{"compound": "tetragonal Nb2IrGe2", "space_group": "P4/mbm", "method": "MACE-MPA-0 (machine-learned potential)", "lowest optical phonon at the zone centre (negative if imaginary) [cm⁻¹]": 31.76}
{"compound": "rhombohedral Sr3V2O8 (strontium orthovanadate)", "space_group": "R-3m", "system": "(10-10)-plane biaxial strain: -1%", "method": "r²SCAN", "energy relative to the unstrained cell [meV/atom]": 1.850, "mean in-plane stress, positive in tension [GPa]": -1.922}